[r2SCAN] Pu2Tl3 (I4/mmm): crystallographic density D_x = 13.10 g/cm³, formation energy ΔE_cp relative to the most competing phases = 42 meV per atom, cohesion energy = 2.75 eV/atom, total DOS at the Fermi energy = 1.13 per eV per atom
[r2SCAN] Co2Si-type GeNi2: crystallographic density D_x = 9.10 g/cm³, formation energy ΔE_cp relative to the most competing phases = 4 meV per atom, cohesion energy = 4.64 eV/atom, total DOS at the Fermi energy = 0.51 per eV per atom
[r²SCAN+rVV10] Ba3Bi5 (Fdd2): crystallographic density D_x = 7.82 g/cm³, formation energy ΔE_cp relative to the most competing phases = 2 meV per atom, cohesion energy = 3.33 eV/atom, total DOS at the Fermi energy = 0.38 per eV per atom
[r²SCAN+rVV10] In2SbP (I-42d): crystallographic density D_x = 5.34 g/cm³, formation energy ΔE_cp relative to the most competing phases = 24 meV per atom, cohesion energy = 3.15 eV/atom
[r²SCANh] Ge7O32SnSr16 (P1): crystallographic density D_x = 5.02 g/cm³, formation energy ΔE_cp relative to the most competing phases = 21 meV per atom
[r²SCAN+rVV10] Al4As4CdS (R3m): crystallographic density D_x = 3.97 g/cm³, formation energy ΔE_cp relative to the most competing phases = -11 meV per atom, cohesion energy = 3.82 eV/atom
[r²SCAN+rVV10] Ag2Rb2Se4Zr (C222): crystallographic density D_x = 4.97 g/cm³, formation energy ΔE_cp relative to the most competing phases = 0 meV per atom, cohesion energy = 3.88 eV/atom
[r2SCAN] FeNiO12V4 (C2): crystallographic density D_x = 3.59 g/cm³, formation energy ΔE_cp relative to the most competing phases = 21 meV per atom, cohesion energy = 5.72 eV/atom